With DFT (PBEsol), we obtain for monoclinic ordered Ge0.5SiSn0.5C (space group Cm) (+1.5% biaxial strain in the (100) plane) a mean atomic volume of 15.5 Å^3/atom.